1. TaNbVGe2 in Pmc21: PET-OMAD-S (machine-learned potential) atomic volume 15.5 Å^3/atom
2. hexagonal Mg3Pd in P6_3cm, neutral Mg antisite on the Pd site (Mg_Pd), 24-atom cell, Pd-rich: MACE-MPA-0 (machine-learned potential) ΔEf 2.96 eV
3. orthorhombic ferrous sulfate (FeSO4) in Pmn2_1, (100) surface, 8.9 Å film: PBEsol (remark: not the ground state; doubtful: the result may have an error that comes from the set-up or the analysis) maximum atom-resolved spin moment 3.447 μB
4. tetragonal Ga3Al4P2As5 in I-4m2, neutral missing Ga atom (v_Ga) (next to 2 As and 2 P), 28-atom cell, from the pure elements: PBEsol ΔEf 3.95 eV
5. tetragonal Ta2Al in I4_1/amd, W incorporated on the Ta sublattice (W_Ta) (next to 6 Al and 6 Ta), 1 in 16: TM (remark: doubtful: it includes the strain energy of another functional's geometry) substitution energy 0.65 eV
6. YPdAl in Pnma, (001) surface, 7.7 Å film: MS1 WF 3.17 eV
7. orthorhombic Sc5Se4S in Immm, neutral missing Se atom (v_Se) (site 2 of 2), 30-atom cell: HSE06 DOS within ~0.4 eV of EF 0.490 states/eV per atom
8. Fe2Pd8Au in C2/m, (001) surface, 11.8 Å film: HSE12 DOS within ~0.2 eV of EF 0.252 states/eV per atom, near-EF spin polarization -37.65 %, maximum atom-resolved spin moment 3.938 μB
9. monoclinic Mg4TeS3 in Cm: LAK E_f -1.46 eV atom⁻¹
10. tetragonal CeCoSb2 (100) surface in P4/nmm, 8.6 Å film: LDA total magnetic moment per atom 0.00 μB/atom
11. hexagonal HfNb2WN4 in P-6m2: HSE06 calculated energy gap 0.00 eV
12. monoclinic BaPt2GeBi (010) surface in P2_1/m, 7.0 Å film: HSE06 (remark: doubtful: it includes the strain energy of another functional's geometry) surface energy 0.68 J/m2
13. tetragonal La4HfAs5 (100) surface in I4, 14.1 Å film: r2SCAN WF 3.20 eV
14. tetragonal Co5InAl4 (110) surface in P4/mmm, 8.0 Å film: HSE06 WF 4.60 eV
15. monoclinic Zr2Ti4MoN7 in C2/m: PBEsol elastic Debye temperature θD 759.8 K
16. Rb2AgRhCl6, (10-10)-oriented slab, about 12 Å thick (on the ordered crystal's own axes), with Na for the outermost Rb: HSE06 EA 3.78 eV